First-principles data

We ran RPBE on the (010) surface of ThRuSi2 (space group Cmcm) (remark: on (010), nearest to Si) and found that its RPBE activation energy for H2 dissociation from the gas phase is 0.58 eV, its H2 dissociation TS energy (RPBE) is 0.58 eV and its E_ads(dissociated H2, adjacent fragments, RPBE) is -0.09 eV.
When a (001)-oriented surface of Au3NTh (space group P4/nmm) is calculated with RPBE, the RPBE activation energy for H2 dissociation from the gas phase is 1.06 eV, the H2 dissociation TS energy (RPBE) is 1.06 eV and the E_ads(dissociated H2, adjacent fragments, RPBE) is 0.46 eV.
We ran RPBE on a (100)-oriented surface of FeGe3La (space group I4mm) and found that its RPBE activation energy for H2 dissociation from the gas phase is 0.11 eV, its activation barrier Ea for H2(ads) dissociation calculated with the RPBE functional is 0.04 eV, its H2 dissociation TS energy (RPBE) is -0.53 eV, its non-dissociative H2 adsorption energy with the RPBE functional is -0.57 eV and its E_ads(dissociated H2, adjacent fragments, RPBE) is -0.61 eV.
We ran RPBE on a (001)-oriented surface of GaMg4PtRh3 (space group I4mm) (remark: on the first side of (001), nearest to Mg and Rh) and found that its RPBE activation energy for H2 dissociation from the gas phase is 1.02 eV, its H2 dissociation TS energy (RPBE) is 1.02 eV and its E_ads(dissociated H2, adjacent fragments, RPBE) is 0.20 eV.
When a (0001)-oriented surface of In2N4Ti5 (space group R-3m) is calculated with RPBE, the RPBE activation energy for H2 dissociation from the gas phase is 1.32 eV, the H2 dissociation TS energy (RPBE) is 1.32 eV and the E_ads(dissociated H2, adjacent fragments, RPBE) is 0.73 eV.